{"compound": "Ru(hfac)2(CO)2 adsorbed on Ru(0001) precovered with 12.6 Si per nm²", "system": "1.59 nm² cell, hfac: hexafluoroacetylacetonate", "method": "rev-vdW-DF2", "remark": "an adsorbed state may be short-lived; the layer has a lower arrangement that the search missed; the search may have missed a lower arrangement of the layer", "longest carbon-fluorine bond length in the adsorbate [Å]": 1.36}